Computed values

[r²SCAN] SrAgInF6 [P4_2nm]: F 2p orbital occupancy per atom = 5.7, occupied F 2p band centre relative to the VBM = -3.68 eV